Calculated properties

cubic Cs₂NaNF₆ (Fm3̄m), at 3 GPa | DFT-PBEsol (remark: doubtful) | directionally averaged hole effective mass (harmonic mean): 6.587 m₀